[HSE06@PBE] Rb2PdF6 (rubidium palladium fluoride) (Fm-3m, no. 225), (001)-plane biaxial strain: -3%, cell clamped out of plane: calculated Eg^dir = 4.426 eV
[LDA] ScZnInO4 (scandium zinc indium oxide) (R3m, no. 160), (0001)-plane biaxial strain: +3%, cell clamped out of plane: E(ε) − E(0) = 27.62 meV/atom, average of the two in-plane principal stresses (tension taken as positive) = 11.15 GPa
[revPBE] RuIr2VO8 (ruthenium iridium vanadium oxide) (Cmm2, no. 35), in the RuIr2NbO8 lattice: D(E) averaged from about 0.4 eV below to about 0.4 eV above EF = 0.570 states/eV per atom, electron spin polarization in an energy window around EF = 14.87 %, largest atomic spin magnetic moment = 0.818 μB
[PBE+D3(BJ)] BaBrI (F-43m, no. 216), P = 4 GPa: mean atomic volume = 37.2 Å³ per atom
[PBEsol] YSc2In3N6 (P3m1), +2% biaxial strain in the (0001) plane, other dimensions held (remark: doubtful): electron band mass = 0.51 m_0
[PBE] V-Ga-Al compound V9Ga10Al2 (C2/m, no. 12): length of lattice vector a = 10.34 Å, b = 8.034 Å, c lattice constant = 8.098 Å, lattice angle β of the conventional cell = 103.8 °
[PBE] tin monosulfide, nanosheet (remark: doubtful: the k-points may have missed a band edge, or a crossing of bands): calculated E_gap = 1.52 eV
[PET-MAD-S 1.6 (machine-learned potential)] Hf3Zr2N5 (hafnium zirconium nitride) (R-3m, no. 166) (remark: without LO-TO splitting): maximum zone-center phonon frequency (no LO-TO splitting) = 511 1/cm
[SevenNet-l3i5 (machine-learned potential)] Ti-Nb-Co compound TiNbCo6 (P4/mmm, no. 123): heat of formation = -0.25 eV atom⁻¹
[PBEsol] Sr2HfTiO6 (strontium hafnium titanium oxide) (Fm-3m, no. 225), under biaxial strain of +2.4% in the (001) plane: electron band mass = 0.64 m_0
[PBEsol] Co3V2Si4 (cobalt vanadium silicide) (P-3m1, no. 164): D(E) averaged from about 0.2 eV below to about 0.2 eV above EF = 0.368 states/eV per atom
[PBE] Ta2NbCrN4 (tantalum niobium chromium nitride) (P3m1, no. 156), under biaxial strain of -2.25% in the (11-20) plane: calculated E_gap = 0.00 eV